Calculated properties

When Li4CaGa (Imma) is calculated with DFT-r2SCAN, the calculated bandgap is 0.0 eV. We ran r²SCAN+U with independent particles and r²SCAN+U's gap, at long wavelengths on Ba3Mo2O8 (C2) and found that its independent-particle birefringence Δn in the long-wavelength limit is 0.021 and its zero-frequency IPA refractive index n(0) is 2.08.